DFT results

formula  symmetry  system  functional  result
W2Hf2N3  Imm2, orthorhombic  -2% biaxial strain in the (010) plane  MACE-MPA-0 (machine-learned potential)  volume 11.8 Å³/atom
Nb2Mg2O7  C2/m, monoclinic  -  TPSS  median of the energy distribution of optical transitions 7.898 eV